{"compound": "reaction Al(C2H5)3* → Al(C2H5)2* + C2H5* on Al-terminated RuAl(100) precovered with 2.5 acac per nm²", "system": "1.61 nm² cell, acac: acetylacetonate", "method": "harmonic transition-state theory on r²SCAN+rVV10//rev-vdW-DF2", "remark": "the same calculation in rev-vdW-DF2 missed its lab check on clean surfaces' barriers; may be too fast, as any rise to the separated fragments isn't counted", "log10 of the forward rate constant in s⁻¹ (200 °C)": -0.6, "log10 of the forward rate constant in s⁻¹ (300 °C)": 1.8, "log10 of the forward rate constant in s⁻¹ (400 °C)": 3.5, "log10 of the reaction probability per collision from the gas (300 °C, if the layer doesn't block it)": -7.0}
{"compound": "reaction Al(CH3)3* → Al(CH3)2* + CH3* on Al/Ir-terminated IrAl(110) precovered with 7.8 Cl per nm²", "system": "supercell area of 1.02 nm²", "method": "harmonic transition-state theory on r²SCAN+rVV10//rev-vdW-DF2", "remark": "the same calculation in rev-vdW-DF2 missed its lab check on clean surfaces' barriers; the layer rearranges into a higher form than its reference, and a lower one may exist; it may split as it lands; only an estimate, as no saddle converged", "log10 of the forward rate constant in s⁻¹ (200 °C)": 8.4, "log10 of the forward rate constant in s⁻¹ (300 °C)": 9.2, "log10 of the forward rate constant in s⁻¹ (400 °C)": 9.8}